Computed values

In2 Pd3 Sn3 [R-3m], 10 GPa
functional: GGA-PBEsol
atomic volume: 18.2 Å³/atom